Sc2SeS (P63/mmc) was studied in DFT-PBEsol, where its electrical resistivity at 300 K equals 34 micro-ohm cm.

Within hybrid DFT (HSE06), Ga (P-1) is found to have a DOS near EF (about ±0.4 eV) of 0.316 states/eV per atom.

SrCuAl₂Si (C2) was studied in hybrid DFT (HSE06), where its calculated energy gap equals 0.0 eV.

Within DFT (r2SCAN), AuGeSiP₃ (Cm) is found to have a mean distance between the gold site and the 4 closest atoms of 2.415 angstrom.